{"compound": "clean Rh(111) single-crystal surface", "system": "ordered monolayer of the carboxylic acid C11H5F17O2 (R-COOH → RCOO* + ½ H2, R = 1H,1H,2H,2H-perfluorodecyl), 2.68 molecules/nm², 1 per cell", "method": "optB88-vdW on rev-vdW-DF2 geometries", "remark": "not checked against measurements", "average reaction energy per adsorbate (uncoated surface and gas as reference, negative = favourable) [eV]": -2.10}
{"compound": "amorphous In-Zn-O with In:Zn = 5:1", "system": "O atom (bonded to 2 In and 1 Zn; 2.65 Å from the defect) at an O vacancy holding two H (charge +2; as one H on metal and a hydroxyl; the missing O was bonded to 3 In; nearest metals In at 2.0 Å, In at 2.3 Å, In at 2.7 Å, Zn at 2.8 Å and In at 3.5 Å)", "method": "LAK on r²SCAN geometries", "remark": "such values missed their lab check; a learned potential made the glass", "electric quadrupole coupling constant C_Q of the O-17 nucleus [MHz]": 4.99}